Simulation summary

At the r²SCAN-L level, HfRuGe (Ima2) (remark: doubtful: it includes the strain energy of another functional's geometry) shows a ΔEf of -0.74 eV atom⁻¹. According to r2SCAN, LiTiZr2O6 (I4/m) (on the lattice of LiTiPb2O6) has a computed energy gap of 0.00 eV. At the OFR2 level, Lu4GeAsSe2 (P2/m) (remark: doubtful: it includes the strain energy of another functional's geometry) shows a ΔEf of -1.58 eV atom⁻¹. According to PBEsol+SOC, ScMn2P2 (I4/mmm) has a N(E) within ~0.2 eV of EF of 0.804 states/eV per atom, a largest single-site spin moment (m_max) of 0.681 Bohr magnetons and a maximum magnitude of the site-projected orbital moment of 0.005 Bohr magnetons.